With PET-MAD-S 1.6 (machine-learned potential), we obtain for orthorhombic NaAgIn2Se4 (Fmm2) an energy relative to the I-4 order of 13.12 meV/atom.